Calculated properties

| Compound | Space group | Case | Method | Remark | Result |
|---|---|---|---|---|---|
| cadmium(II) telluride | F-43m, #216 | under [210] uniaxial tensile stress | GGA-PBEsol | the same calculation in r2SCAN missed its lab check | ideal tensile strength (first maximum of the true stress) 5.56 GPa |
| isolated slab with 6 metal-atom layers built from bulk P42/nmc ZrO2 in the (101) orientation | - | indexed on a 3.6 × 3.6 × 5.2 Å cell, with 2 H2O taken up on each face, doped with 1 Si for Zr per 45 Å² cell, dopants in the middle layers | r²SCAN on r²SCAN+rVV10 geometries | not checked against measurements; sensitive to the arrangement of H | vacuum-level step change abs(ΔE_vac(doped) − ΔE_vac(undoped)) 0.00 eV |
| MoBr* → Mo* + Br* on hexagonal MoSi2(10-11) (Si-terminated) | - | - | rev-vdW-DF2 | this method missed its lab check; no saddle, and the path may rise further | barrier along the proposed path, relative to the adsorbed reactant 0.75 eV |
| wurtzite AlN | P63mc | Ge on Al's site next to S on N's site, charge -2, atom: Ge with 2 N at 2.01 to 2.46 Å, 1 S at 2.32 Å and 3 Al at 2.44 to 2.62 Å, part of the defect | PBEsol ΔSCF on r²SCAN geometries | such values missed their lab check | Ge 2p binding energy minus that of germanium substituting for aluminum in charge state +1 -4.15 eV |
| the aqueous cleavage of the Si-O bond of Si(OSiH3)(OH)2-OSiH3 (a cluster model of SiO2) by acid hydrolysis with H3O⁺ | - | 1 further explicit water, etchant at 1 mol/L, associative path | r²SCAN-D4/SMD//B3LYP-D4 | this method missed its lab check; with so few waters the barrier may be far off | Gibbs free energy barrier at 25 °C (largest rise from the reactants or any preceding minimum) 83.3 kJ/mol; log10 of the pseudo-first-order Eyring rate constant per bond in s⁻¹ at 25 °C and 1 mol/L etchant -1.8 |
| amorphous oxide with a metal composition of In:Ga:Zn = 10:1:1 | - | O atom (bonded to 3 In at 2.09 to 2.11 Å), undefected host, quenched structure no. 5 | HSE06 on r²SCAN geometries | such values missed their lab check; a learned potential made the glass | ¹⁷O NMR quadrupolar coupling parameter C_Q 5.53 MHz |
| O vacancy in low-density a-InGaZnO4 (density 5.24 g/cm³) | - | structure 1, 168 atoms per cell | HISS + transition-state theory with r²SCAN prefactors | a learned potential made the glass; not checked against measurements; corrected for the glass's own relaxation | log10 of the defect diffusion coefficient in cm²/s for charge state +2 at 100 °C -22.3; log10 of the defect diffusion coefficient in cm²/s for charge state +2 at 200 °C -17.9 |
| non-crystalline Ga-Zn oxide of metal composition Ga:Zn = 1:2 | - | O atom (bonded to 1 Ga and 2 Zn; 3.53 Å from the defect) at interstitial H (charge -1; as a hydroxyl; nearest metals Ga at 2.4 Å, Zn at 2.5 Å, Zn at 2.5 Å, Zn at 2.7 Å and Zn at 2.7 Å) | LAK on r²SCAN geometries | such values missed their lab check; a learned potential made the glass; metals trap two of the electrons, and in HSE06 such forms are almost never as stable as charge +1; includes a lasting rearrangement of the glass | ¹⁷O NMR quadrupolar coupling parameter C_Q 3.74 MHz |
| amorphous In-Ga oxide (In:Ga = 1:5) | - | O atom (bonded to 3 Ga; 2.75 Å from the defect) at an O vacancy holding one H (charge +1; as H on metal; the missing O was bonded to 1 In and 2 Ga; nearest metals Ga at 2.0 Å, In at 2.1 Å, Ga at 3.0 Å, Ga at 3.1 Å and Ga at 3.6 Å) | r2SCAN meta-GGA | not checked against measurements; a learned potential made the glass; without the cell's charged background, about 0.2 eV higher per unit of positive charge; with the core hole its sign may differ | initial-state ΔBE(O 1s) vs. the O mean in the defect-free film 0.04 eV; initial-state O 1s core-level binding energy shift relative to the same atom in the defect-free structure 0.04 eV |
| amorphous In-Ga-Zn oxide (In:Ga:Zn = 4:1:1) | - | O atom (bonded to 4 In at 2.10 to 2.25 Å), defect-free, quenched sample 7 | HSE06 on r²SCAN geometries | such values missed their lab check; a learned potential made the glass | ¹⁷O NMR quadrupolar coupling parameter C_Q -2.38 MHz |
| shorted metal-ferroelectric-metal structure of Pca2_1 Hf0.5Zr0.5O2(001) with W(110) as top and bottom electrodes | - | 8 cation planes thick, ordered alloy, bcc W strained to fit the film, abrupt single-domain model, polarization counted from cubic fluorite, with 1/2 N added for each outermost cation at its top interface, at the bottom electrode | TASK on r²SCAN+rVV10 geometries | the same calculation in r2SCAN+rVV10 missed its lab check; includes any change in the interface's bonding | Δφ_Bn on switching P from pointing toward the electrode to pointing away from it -0.54 eV |
| 2H-WSe2 (space group P63/mmc) with F replacing 1% of the Se atoms (3.2×10²⁰ cm⁻³) | - | bulk layered material, dopants in the neutral charge state, periodically repeated, pristine-host r2SCAN+rVV10 cell, Cs (m) point symmetry at the dopant site, without SOC | TASK on r²SCAN+rVV10 geometries | not checked against measurements; another form is close in energy, and other methods may prefer it | ΔE_V on doping (host-core aligned) -0.002 eV; retained spectral weight at the valence band maximum (VBM) 99 %; F contribution to the valence band maximum 0.1 %; minority-spin VBM minus majority-spin VBM 0.012 eV; change in CBM energy due to doping, with the host atom cores as reference 0.001 eV; unfolded spectral weight of the conduction band minimum 94 % |
| CF3⁻ loss from Co(CF3)(CO)3⁻ to form Co(CO)3 in the gas phase | - | - | ωB97M-V//ωB97X-D3(BJ) | not checked against measurements; the double hybrid and the other functionals disagree | dissociation energy at 0 K 2.39 eV |
| otherwise Cl-covered Ge(001) with a (2×1) reconstruction | - | reaction Ga(CH3)3(g) → Ga(CH3)2* + CH3* (dissociative adsorption) at the two atoms of one dimer (bare Ge and bare Ge), 2.56 nm² surface cell | HSE06-D3(BJ)//r²SCAN+rVV10 with a ωB97M-V cluster correction | not checked against measurements | reaction energy with the separated reactants as the zero of energy, to the product -2.60 eV |
| GaN | P63mc | interstitial Na at the perfect basal screw dislocation, Burgers vector 1/3⟨11-20⟩, line along ⟨11-20⟩, core structure: shuffle set, in the middle of a six-membered ring, one defect per 12.7 Å of line | r2SCAN meta-GGA | this method missed its lab check in Si; the core shifts or is rebuilt, so it depends on the defects' spacing | E_b to the dislocation (E_b > 0 attractive), E_F − E_VBM = 0.16 eV 0.73 eV; E_b to the dislocation (E_b > 0 attractive), E_F − E_VBM = 2.15 eV 1.93 eV |
| non-crystalline In-Zn oxide of metal composition In:Zn = 5:1 | - | O atom (neighbours In at 2.01 Å (which has 5 O), In at 2.02 Å (6 O), In at 2.08 Å (6 O); 2.73 Å from the defect) at interstitial H (charge -1; as H on metal; nearest metals In at 1.9 Å, In at 1.9 Å, In at 3.1 Å, In at 3.3 Å and Zn at 3.4 Å) | LAK ΔSCF on r²SCAN geometries | not checked against measurements; a learned potential made the glass; usually not the lowest form at this charge; without the cell's charged background, about 0.2 eV higher per unit of positive charge | O 1s chemical shift in binding energy, referenced to the average of all O sites in the defect-free film -0.67 eV |
| diffusion of the pair of substitutional Zn and a vacancy on Al sites along the coincidence interface of Al3Sc(111) with O-terminated α-quartz SiO2(0001) | - | 3:4 lattice match, 30° rotation, strains of 1.7% and 1.7% in SiO2 | GGA-PBEsol | the same calculation in r2SCAN missed its lab check; an idealized interface; a lower structure may exist | E_segr vs the same defect in bulk Al3Sc (<0 = bound) -1.93 eV |
| a-SiO2 terminated by OH at an areal density of 4.1 nm⁻² | - | band of the O-H stretch of hydrogen-bonded OH bonded to Si (the lower in wavenumber of 2 such; one mode per cell) at the reacting site before the step O-H* + SiMe3(NC4H8) → O-SiMe2(NC4H8)* + CH4, cell area 1.5 nm² | r²SCAN+rVV10 | such values missed their lab check in r2SCAN+rVV10; one small patch, and a learned potential made the glass; rough for a hydrogen-bonded group | anharmonic frequency (Morse estimate) 3277 1/cm |
| hexagonal lanthanum sesquioxide | P-3m1, #164 | Hf_La-H_i complex, charge -1, spin 1/2, about Cs symmetry, nucleus: La with 7 O at 2.34 to 2.76 Å, 3.75 Å from the atom with the most spin | PBEsol on HSE06 geometries | a lower, rearranged state exists; the cell is far too small for this state | atomic spin population (Voronoi partitioning) 0.083 electrons |
| non-crystalline Ga-Zn oxide of metal composition Ga:Zn = 5:1 | - | O atom (bonded to 3 Ga; 2.78 Å from the defect) at interstitial H (charge -1; as a hydroxyl; nearest metals Ga at 2.4 Å, Ga at 2.5 Å, Ga at 2.5 Å, Ga at 2.7 Å and Ga at 2.9 Å) | r2SCAN meta-GGA | not checked against measurements; a learned potential made the glass; metals trap two of the electrons; includes a lasting rearrangement of the glass; without the cell's charged background, about 0.2 eV higher per unit of positive charge; with the core hole its sign may differ | initial-state ΔBE(O 1s) vs. the O mean in the defect-free film 0.83 eV; initial-state O 1s core-level binding energy shift relative to the same atom in the defect-free structure 0.11 eV |
| baddeleyite (zirconium(IV) oxide) | - | Cl_O-La_Zr complex, charge -1, spin 1/2, on the O site with 3 Zr at a mean 2.09 Å, about C1 symmetry, nucleus: Cl with 2 Zr at 2.46 to 2.49 Å, 2 O at 2.60 to 2.67 Å and 1 La at 2.78 Å, part of the defect, 2.49 Å from the atom with the most spin | r²SCAN on HSE06 geometries | the isotropic part lacks core polarization; in a test radical the isotropic part was over 25% off the all-electron value | a_iso(³⁵Cl) -1.41 MHz; b(³⁵Cl) (with A∥ = a + 2b) -0.22 MHz |
| HfO2 | Pca21 | Si on Hf's site, net spin 1 μB at charge +1 and 0 μB at charge 0 | DD-r²SCAN | - | charge-state transition level (1+/0) referenced to the VBM 1.41 eV; charge-state transition level (1+/0) under the CBM 5.46 eV |
| clean C54 TiSi2(001) surface | - | Ti atom (bonded to 4 I, and to 2 Si and 2 Ti of the surface) of intact adsorbed TiI4, coverage 0.64 × 10¹⁴ cm⁻² | r²SCAN on r²SCAN+rVV10 geometries | the thin slab distorts; the surface is metastable, as it has a lower form; partly dissociated, with a bond stretched by over 18% | Bader atomic charge q(Ti) in the electronic ground state 1.30 e; Ti Bader charge (core-hole state, incl. hole charge) 0.93 e; Bader electrons gained by the adsorbate upon core-hole creation (overestimates the charge transfer) 1.26 |
| gallium monophosphide | F-43m, #216 | Ga primary knock-on atom (PKA), PKA coordinated by 4 P, 144-atom supercell, 0 K, recoil about 3° off [110] and 38° from the direction to a bonded neighbor, impact parameter 0.2 Å with the Ga atom 3.9 Å ahead, single trajectory, PKA energy 14.3 eV | r²SCAN molecular dynamics | - | E_kin of the PKA at 59.74 fs 2.23 eV; E_kin of the PKA at 88.52 fs 1.15 eV; E_kin of the PKA at 131.21 fs 0.26 eV; E_kin of the PKA at 195.5 fs 0.05 eV; E_kin of the PKA at 289.42 fs 0.01 eV; E_kin of the PKA at 435.51 fs 0.03 eV |
| ordered Hf0.5Zr0.5O2 | Pc, #7 | F_O-Y_Zr complex, polar orthorhombic phase, Hf and Zr in alternate (001) planes, charge +1, spin 1/2, on the O site with 1 Hf and 2 Zr at a mean 2.11 Å, about C1 symmetry, nucleus: F with 1 Hf at 2.17 Å, 1 Y at 2.20 Å, 1 Zr at 2.27 Å and 1 O at 2.41 Å, part of the defect, 3.18 Å from the atom with the most spin | PBEsol on HSE06 geometries | a lower, rearranged state exists; in a test radical the isotropic part was over 25% off the all-electron value | isotropic ¹⁹F hyperfine coupling constant 1.17 MHz; ¹⁹F axial hyperfine parameter (A∥ − a_iso)/2 1.43 MHz |
| Ta2AlC | P63/mmc, #194 | Ni_i center | optB86b-vdW on r²SCAN geometries | not checked against measurements | heat of solution of Ni from bulk nickel -0.03 eV |
| elementary step CNH* → NH* + C* on the Si-terminated HfSi(210) slab (lattice axes b < c < a) | - | - | r²SCAN+rVV10//rev-vdW-DF2 | the same calculation in rev-vdW-DF2 missed its lab check; the surface itself rearranges; a much lower path may exist | E_a from the adsorbed reactant 1.32 eV |
| sinoite (disilicon dinitride oxide) | - | Al_Si-O_N complex, charge -1, spin 1/2, about C1 symmetry, nucleus: Si with 1 O at 1.62 Å and 2 N at 1.74 to 1.75 Å, with the most spin | HSE06 hybrid DFT | this charge is never the stable one | atomic spin population (Voronoi partitioning) 0.621 electrons; s contribution to the site's PAW-sphere spin magnetisation 0.099 electrons; spin-up minus spin-down p occupation in the atom's PAW sphere 0.166 electrons; atomic d spin population ρ_d (PAW sphere) 0.020 electrons |
| periclase (magnesium monoxide) | - | vanadium dopant on a Mg site, net spin moment: 1 μB for charge +2, 2 μB for charge +1 | HISS | such values missed their lab check | vertical optical emission energy, conduction band to defect, charge +2 before capture 4.42 eV; vertical optical ionization energy, electron to the conduction band, initial charge state +1 7.17 eV; classical (Franck-Condon) emission energy for radiative hole capture at charge +1 0.64 eV; E_opt (vertical), hole photoionization to the valence band from charge +2 3.39 eV |
| gaseous Ir(MeCp)(CO) | - | name: carbonyl(methylcyclopentadienyl)iridium | binary-encounter-Bethe (BEB) theory on G0W0 levels//ωB97X-D3(BJ) | not checked against measurements; a ground state's spin is unsure | peak electron-impact TICS 25.4 Å²; position of the maximum in the electron ionisation cross-section 73 eV |
| titanium | P63/mmc, #194 | P–vacancy complex, P coordinated by 12 Ti, vacancy formation energy included, P from PH3 releasing H2 | RPBE on rescaled r²SCAN geometries | not checked against measurements | heat of solution without zero-point correction -1.42 eV; ZPE-corrected solution energy (ZPE from r2SCAN) -1.61 eV |
| the gas-phase ion-pair formation e⁻ + NbCl5(OMe2) → NbCl5⁻ + Me2O⁺ + e⁻ | - | - | PBE0-D3(BJ)//ωB97X-D3(BJ) | not checked against measurements | reaction threshold energy from thermochemistry at 0 K 7.12 eV |